Calculations on MgY2Au [P4/mmm, No. 123] with r2SCAN yield a V/N of 25.1 Å^3/atom.